DFT results

When interstitial H near the interface of amorphous HfO2 on amorphous Al2O3 (0.3 Å into the amorphous Al2O3 from interface 2, bonded to 1 O at charge +1, bonded to 2 Hf at charge -1, Fermi level at the VBM of amorphous HfO2, against H2 molecules) is calculated with HISS (remark: one site in one model; not converged with the cell's size; not checked against measurements), the formation energy (charge -1) is 4.26 eV.
We ran r2SCAN on a Ga atom (bonded to 4 O; 4.00 Å from the defect) at an O vacancy holding one H (charge +1; as H on metal; the missing O was bonded to 1 Ga and 2 Zn; nearest metals Ga at 1.9 Å, Zn at 2.0 Å, Zn at 2.6 Å, Zn at 2.8 Å and Zn at 2.9 Å) in amorphous Ga-Zn oxide (Ga:Zn = 1:5) (remark: not checked against measurements; a learned potential made the glass; includes a lasting rearrangement of the glass; without the cell's charged background, about 0.2 eV higher per unit of positive charge; with the core hole its sign may differ) and found that its initial-state Ga 1s binding-energy shift (relative to its element's mean in the defect-free film) is -0.25 eV and its initial-state Ga 1s binding-energy shift (relative to the same atom without the defect) is -0.01 eV.
When a surface Ni atom (bonded to 4 Si, and to C and Zn of the adsorbate; 0.3 Å above the adsorbate-free surface's top heavy atom) beside intact adsorbed ZnMe2 on bare NiSi(010), in the setting Pnma, whose b is the shortest axis (coverage 0.89 per nm²) is calculated with PBEsol ΔSCF on r2SCAN+rVV10 geometries (remark: its lab check passed, but had no case like this; the thin slab distorts; the surface is metastable, as it has a lower form; at best metastable, as a reacted form is lower), the core-level Ni 2p3/2 binding-energy shift (relative to the substrate's own line) is -0.82 eV.
We ran DD-PBE0 on HSE06 geometries on interstitial Fe (Fe_i) in α-aluminum(III) oxide (space group R-3c) (charge 0, spin 1, about S6 symmetry, nucleus: O with 4 Al at 1.85 to 2.05 Å and 1 Fe at 2.13 Å, 2.13 Å from the atom with the most spin, mean of 6 alike) and found that its isotropic ¹⁷O hyperfine coupling a is -17.1 MHz, its axial ¹⁷O hyperfine coupling b (A∥ = a + 2b) is -3.09 MHz and its net spin on the atom (in its Voronoi cell) is 0.018 electrons.
When the reaction SiH4(g) + H* → SiH3* + H2(g) (exchange with a surface group; the molecule's Si atom gives one of its own H atoms to the leaving group, and takes the surface's) at a surface Si atom on H-terminated Si(001)-(2×1) with one subsurface Ge atom directly below the reaction site (2.36 nm² cell) is calculated with r2SCAN+rVV10 (remark: not checked against measurements; a lower path may exist), the activation barrier (from the adsorbed state) is 2.39 eV, the transition-state energy (relative to the separated reactants) is 2.20 eV, the reverse barrier (from the adsorbed products) is 2.39 eV and the overall barrier (largest rise from any state to a later one, desorption included) is 2.39 eV.
We ran one-shot HSE06 on r2SCAN+rVV10 orbitals and geometries on an unsupported w-ZnO(10-10) film (P6_3mc, 6 cation layers) (bare) (remark: not checked against measurements; the k-mesh can miss a band edge) and found that its electron affinity (from the bulk band edge, mean of both faces) is 4.74 eV.
We ran PBEsol on wurtzite GaN with 25% Nd on the cation sublattice (stress-free, one quasi-random Ga36Nd12N48 cell) (remark: not checked against measurements) and found that its lattice constant a is 3.367 Å and its lattice constant c is 5.358 Å.
When gaseous In(OH2) (name: aquaindium) is calculated with ωB97M-V//ωB97X-D3(BJ), the change in the cation's energy on relaxing from the neutral's geometry is -0.05 eV.
We ran PBEsol on r2SCAN+rVV10 geometries on perovskite BaTiO3 with 4 Ba replaced by Ca in a supercell of 8 formula units (one quasi-random cell, stress-free, space group Pmm2, pseudocubic axes a ≤ b ≤ c) (remark: not checked against measurements) and found that its mean Born effective charge of Ba along a is 2.67 e, its mean Born effective charge of Ba along b is 2.72 e, its mean Born effective charge of Ba along c is 2.96 e, its mean Born effective charge of Ca along a is 2.56 e, its mean Born effective charge of Ca along b is 2.55 e and its mean Born effective charge of Ca along c is 2.60 e.
We ran CCSD(T)//ωB97X-D3(BJ) on the gas-phase ion-pair formation e⁻ + MeOCH2CH2OMe → CH3OCH2CH2⁺ (rearranged) + OCH3⁻ + e⁻ (parent molecule: 1,2-dimethoxyethane) (remark: not checked against measurements) and found that its thermochemical threshold energy at 0 K is 8.04 eV.
We ran ωB97M-V without VV10//ωB97X-D3(BJ) on gaseous Nb(NtBu)F2 (name: (tert-butylimido)difluoroniobium) (remark: not checked against measurements) and found that its mean static electronic polarizability is 15.2 Å³.
When Ir(100) with one Ir atom 1.8 Å below the surface replaced by Hf is calculated with RPBE on rescaled rev-vdW-DF2 geometries (remark: the same calculation in rev-vdW-DF2 missed its lab check on pure metals; the real surface reconstructs, unlike this one), the substitution energy (Hf taken from solid Hf, Ir returned to solid Ir) is -2.57 eV and the segregation energy (from the like site 3.8 Å deep, negative if this site is favored) is -0.44 eV.